Computed values

1. BaAg2AlSe4 (space group I-42m): HSE06 (remark: without LO-TO splitting) ω_max(Γ) 352 cm⁻¹